Task: estimate the RPBE result for Co on the Al site at the (112)[1-10] symmetric tilt grain boundary in θ-CuAl2 (A = 0.83 nm² per solute) (remark: not checked against measurements; a lower, rearranged form isn't counted; the fracture surfaces are metastable).
Answer: change in Griffith work of interfacial separation per solute atom (Rice-Wang, negative if embrittling), solute at the energetically preferred site on either fracture surface -0.03 eV

Q: What does ωB97M-V/SMD//B3LYP-D4 with 12 explicit outer waters give for [NbO(C2H3O2)(OH)2(H2O)](aq) (octahedral, singlet, ligand bound by 2 carboxyl O; ligand, in any protonation state: acetate)?
A: The total intrinsic atomic orbital (IAO) charge on the outer waters is 0.06 e.